[r2SCAN] La2Pd4InSb3 (P-4m2): average atomic basin volume of lanthanum from Bader analysis = 23.4 Å^3, average atomic basin volume of palladium from Bader analysis = 21.4 Å^3, average atomic basin volume of indium from Bader analysis = 20.6 Å^3, average atomic basin volume of antimony from Bader analysis = 24.6 Å^3
[r2SCAN with spin–orbit coupling] TiCoPdGa (F-43m): Co orbital moment for magnetization along the a axis = 0.048 μ_B, Pd orbital moment for magnetization along the a axis = 0.006 μ_B, orbital magnetic moment of cobalt with spins along the b axis = 0.048 μ_B, orbital magnetic moment of palladium with spins along the b axis = 0.000 μ_B
[r2SCAN with spin–orbit coupling] NiPd3 (Pm-3m): Ni orbital moment for magnetization along the a axis = 0.088 μ_B, Pd orbital moment for magnetization along the a axis = 0.036 μ_B
[r2SCAN] ZrCuSn (P63/mmc): imaginary part of the interband dielectric function at 3 eV = 14, imaginary part of the interband dielectric function at 5 eV = 12
[r2SCAN] Zr3TiIn (Cmcm): CIE 1976 lightness = 80, a* value = 0.00, b* = 4, C*ab = 4
[r2SCAN] Mn2Pt9Al (P4/mmm): cell volume per atom = 14.9 Å^3/atom
[r2SCAN+rVV10] Cs2TlIrBr6 (Fm-3m): E above hull = 14 meV/atom, atomization energy per atom = 3.22 eV per atom, ρ = 5.56 g/cm³, DFT+SOC formation energy = -1.165 eV per atom
[r2SCAN] YHf2Zn6 (P6/mmm): heat of formation = -0.30 eV per atom
[r2SCAN] RhPt (R-3m): cell volume per atom = 14.5 Å^3/atom
[r2SCAN] MnRhCu14 (Amm2): net spin moment = 0.00 μB/atom
[r2SCAN+rVV10] Y3NTe3 (P21/c): slope of Eg versus pressure = -48.1 meV/GPa, computed hydrostatic deformation potential of the gap (dE_g/dlnV) = 2.60 eV, computed change in the smallest direct energy gap per unit volumetric strain = 2.67 eV, bulk modulus B = 54.2 GPa
[r2SCAN shifted to the HSE06 gap] Ga3AlO6 (P-1): direct absorption onset at α = 1 μm⁻¹ = 4.73 eV, computed absorption onset relative to the band gap = 0.10 eV, direct absorption onset at α = 10 μm⁻¹ = 5.76 eV, absorption coefficient at 589 nm from direct transitions = 0.00 per μm, ideal solar conversion efficiency of a 0.5 micron thick PV cell without phonon-assisted absorption = 0.0 %
[r2SCAN+rVV10] Ba5Te4Se (Immm): Vzz at the Se nucleus = 2.09 ×10²¹ V/m², EFG asymmetry parameter η at the Se site = 0.96
[r2SCAN+rVV10] Ba2ZnSe3 (Pnma): Vzz at the Zn nucleus = -2.62 ×10²¹ V/m², EFG asymmetry parameter η at the Zn site = 0.00, abs(CQ) for Zn = 7.74 MHz, position of the highest-frequency peak in the zinc NQR spectrum = 2.32 MHz
[r2SCAN] Pt2GaSb (P-6m2): volume-normalised absorption cross-section of a small spherical particle in water over 400–700 nm = 17 μm²/μm³, volume-normalised absorption cross-section of a small spherical particle in water over 700–1350 nm = 7.5 μm²/μm³
[r2SCAN+rVV10] CuIn5Te8 (P-42m): Cu 3d orbital occupancy per atom = 9.8, band center ε_3d − E_VBM of occupied Cu states = -1.74 eV, In 5s orbital occupancy per atom = 1.1, band center ε_5s − E_VBM of occupied In states = -6.25 eV, In 5p orbital occupancy per atom = 1.7, Te 5s orbital occupancy per atom = 1.7